We ran HSE06 hybrid DFT on a Ga dopant on a B site ($\mathrm{Ga_{B}}$) in LiCa$_{4}$B$_{3}$N$_{6}$ (Im$\bar{3}$m) (1 in 6) and found that its calculated widest gap near the Fermi level is 2.896 eV and its calculated gap between filled and empty levels is 2.896 eV.

We ran WC on a 2D slab of TiSn$_{3}$S$_{2}$Se$_{6}$ and found that its electron affinity is 5.91 eV.

When Ag4Zn5 (I4/mmm) is calculated with OFR2, the density of states within about 0.2 eV of the Fermi level is 0.245 states/eV per atom.

When a sheet of CoCl3 (R-3) (2 layers) is calculated with HSE12s, the electron affinity is 4.74 eV.

We ran DFT (PBEsol) on Pb substituting for Ta in TaW7 (P4/mmm) (1 in 4) and found that its substitution energy is 3.73 eV.

We ran DFT (PBEsol) on Cu$_{3}$SbTeSe$_{3}$ (Cm) and found that its volume is 23.4 Å³ per atom.

When Ga$_{2}$Al$_{3}$BSb$_{4}$As$_{2}$ (Cm) is calculated with r2SCAN meta-GGA, the formation energy is -0.14 eV per atom.

When a (1 0 1) slab of Ba$_{4}$CuZn (P4/mmm) (11.5 Å film) is calculated with HSE06 hybrid DFT, the work function is 2.45 eV.

When the neutral Al vacancy ($\mathrm{V_{Al}}$) (4-fold site) in BaMgAl$_{2}$Si (Imm2) (25-atom cell) is calculated with HISS, the density of states within about 0.4 eV of the Fermi level is 0.262 states/eV per atom.

When a F dopant on an O site ($\mathrm{F_{O}}$) in Eu$_{2}$OI$_{2}$ (Ibam) (1 in 6) is calculated with DFT (PBEsol), the substitution energy is 0.37 eV.

We ran HSE06 hybrid DFT on BaScAsO5 (C2/c) and found that its calculated widest gap near the Fermi level is 4.854 eV and its calculated gap between filled and empty levels is 4.854 eV.

We ran MACE-MPA-0 (machine-learned potential) on Ba2LaAcO4I2 (Amm2) and found that its bulk modulus is 36 GPa.

When neutral antisite Y on the Li sublattice ($\mathrm{Y_{Li}}$) in tetragonal LiYF$_{4}$ (24-atom cell, from the pure elements) is calculated with r²SCAN-L (remark: doubtful: it includes the strain energy of another functional's geometry), the formation energy is 3.33 eV.

We ran GAM on a 2D slab of Mg$_{2}$Al$_{2}$Se$_{3}$Te$_{2}$ (P$\bar{3}$m1) (1 layer) and found that its electron effective mass is 0.27 electron masses.

We ran OFR2 on a neutral P-on-Au antisite in Ba3Au2Zn2P4 (P-3m1) (33-atom cell) and found that its density of states within about 0.4 eV of the Fermi level is 0.183 states/eV per atom.

When PtSnTe (Pca2$_{1}$) is calculated with HSE06 hybrid DFT (remark: doubtful: it includes the strain energy of another functional's geometry), the formation energy is -0.65 eV per atom.